Calculated properties

A (010)-oriented surface of RhMn2 (space group Cmcm, No. 63) was studied in r²SCAN, where its work function equals 4.2 eV.
The (101) surface of ScCdIn2 (space group P4/mmm) was studied in r2SCAN+rVV10, where its work function equals 4.0 eV.
Within r²SCAN, a (110)-oriented surface of ZnNi5Fe4 (space group Pmmm, No. 47) is found to have a work function of 4.8 eV.
Within r²SCAN, a (110)-oriented surface of RuGe2 (space group C2/m, No. 12) is found to have a work function of 4.7 eV.
The (001) surface of CaMnFeGe2 (space group I-4m2) was studied in r²SCAN, where its work function equals 2.7 eV.
Within r²SCAN, a (110)-oriented surface of Ni5TiSc4 (space group P4/mmm, No. 123) (ISPIN = 1) is found to have a work function of 3.6 eV.
The (20-1) surface of LiAuSe2 (space group C2/m) was studied in r2SCAN+rVV10, where its work function equals 3.9 eV.
Within r²SCAN, a (211)-oriented surface of Hf2N (dihafnium nitride) (space group P4_2/mnm, No. 136) is found to have a work function of 3.4 eV.
The (211) surface of Ta4Fe4Si7 (space group I4/mmm) was studied in r²SCAN, where its work function equals 4.3 eV.
A (0001)-oriented surface of GaCuMn (space group P6_3/mmc, No. 194) was studied in r²SCAN, where its work function equals 3.7 eV.
A (110)-oriented surface of Sn3Fe2Mn (space group Cmmm, No. 65) was studied in r²SCAN, where its work function equals 4.3 eV.
Within r²SCAN, a (001)-oriented surface of Ni2Mn (space group I4_1/amd, No. 141) is found to have a work function of 4.5 eV.
A (110)-oriented surface of Ir6Mg2B (space group Fm-3m, No. 225) was studied in r²SCAN, where its work function equals 4.7 eV.
Within r²SCAN, a (001)-oriented surface of V3B4 (space group Immm, No. 71) is found to have a work function of 3.9 eV.
Within r²SCAN, a (01-15)-oriented surface of Hf5Ga2N3 (space group R-3m, No. 166) is found to have a work function of 3.6 eV.
A (331)-oriented surface of MnFe2Si (space group Fm-3m, No. 225) was studied in r²SCAN, where its work function equals 4.2 eV.
Within r²SCAN, a (0001)-oriented surface of Fe2LaH6 (space group P6/mmm, No. 191) is found to have a work function of 2.3 eV.
Within r²SCAN, a (100)-oriented surface of Al2Cu9Y3 (space group Immm, No. 71) is found to have a work function of 4.0 eV.
A (151)-oriented surface of Ni5Mn (space group Cmmm, No. 65) was studied in r²SCAN, where its work function equals 4.5 eV.
Within r²SCAN, the (10-13) surface of GdZnIn (space group P63/mmc) is found to have a work function of 3.5 eV.
Experiment gives TaB (Cmcm) a work function of 2.9 eV. Within r²SCAN, a (010)-oriented surface of CrB-type tantalum monoboride (alt. termination) is found to have a work function of 4.2 eV.
A (110)-oriented surface of NbTi2Si (space group P4_2/n, No. 86) was studied in PBEsol, where its work function equals 3.8 eV.
A (001)-oriented surface of CoV8 (space group I4/mmm, No. 139) was studied in r²SCAN, where its work function equals 3.7 eV.
A (113)-oriented surface of Pd6FeMn (space group P4/mmm, No. 123) was studied in r²SCAN, where its work function equals 4.7 eV.
Within r²SCAN, a (10-10)-oriented surface of Mn2Zr (space group P6_3/mmc, No. 194) is found to have a work function of 3.8 eV.
A (30-2)-oriented surface of Sn4Sm3Pr2 (space group P2_1/c, No. 14) was studied in r²SCAN, where its work function equals 3.3 eV.
A (201)-oriented surface of IrZrSi (space group Pnma, No. 62) was studied in r²SCAN, where its work function equals 4.0 eV.
A (50-1)-oriented surface of Cr2MoV8 (space group C2/m, No. 12) was studied in r²SCAN, where its work function equals 3.6 eV.
The (111) surface of MnCo2Ga4 (space group P4/mmm) was studied in r²SCAN, where its work function equals 4.3 eV.
A (110)-oriented surface of Fe4Mn (space group Fmmm, No. 69) was studied in r²SCAN, where its work function equals 4.0 eV.
Within r²SCAN, a (001)-oriented surface of ZnZr4O2 (space group Cmcm, No. 63) is found to have a work function of 3.1 eV.
A (001)-oriented surface of ReTi2 (space group I4/mmm, No. 139) was studied in PBEsol, where its work function equals 3.6 eV.